First-principles data

Formula, System, Method, Remark, ¹⁷O quadrupole coupling constant (C_Q) [MHz]
InGaZnO4 with an amorphous structure, "O atom (bonded to 1 In, 1 Ga and 1 Zn; 3.11 Å from the defect) at an O vacancy holding one H (charge +1; as H on metal; the missing O was bonded to 3 In and 1 Zn; nearest metals Zn at 1.8 Å, In at 2.2 Å, In at 2.3 Å, In at 2.5 Å and Zn at 3.0 Å)", LAK on r2SCAN geometries, such values missed their lab check; a learned potential made the glass, 3.76